Computed values

formula; system; functional; remark; chemical shift of the O K absorption edge onset vs. the same atom with the defect absent [eV]; O K-edge NEXAFS centroid shift referenced to the same atom without the defect [eV]
amorphous InGaZnO4 quenched at 3 K/ps; "O atom (neighbours Zn at 1.99 Å (which has 4 O), Zn at 2.00 Å (4 O), Ga at 2.06 Å (5 O), In at 2.25 Å (5 O); 2.3 Å from the defect) at an O vacancy (charge +2; the missing O was bonded to 1 In, 1 Ga and 2 Zn; nearest metals Zn at 1.8 Å, Zn at 1.8 Å, Ga at 2.7 Å, In at 3.0 Å and Zn at 3.0 Å)"; r²SCAN with half a core hole; "such values missed their lab check; a learned potential made the glass; includes a lasting rearrangement of the glass"; -0.27; -0.28